Task: estimate the SCAN+rVV10 result for orthorhombic Al₅As₂N₂P (Imm2).
Answer: density of states within about 0.2 eV of the Fermi energy 0.022 states/eV per atom

Task: estimate the vdW-DF-cx result for orthorhombic MnFeZn₄ intermetallic (Immm).
Answer: density of states within about 0.2 eV of the Fermi energy 0.568 states/eV per atom, spin polarization P close to the Fermi level -44.10 % and maximum local spin moment 3.180 μ_B

Q: What does AM05 give for tetragonal Ag₂TlSe₂ (silver thallium selenide) (I4/mmm)?
A: The density of states within about 0.2 eV of the Fermi energy is 0.693 states/eV per atom.

Q: What does PBEsol give for tetragonal strontium copper oxychloride (I4/mmm) (+1% [110] uniaxial strain)?
A: The density of states within about 0.2 eV of the Fermi energy is 0.126 states/eV per atom, the strain energy E_s is 0.741 meV atom⁻¹ and the stress along the uniaxial loading direction (positive for tension) is 1.457 GPa.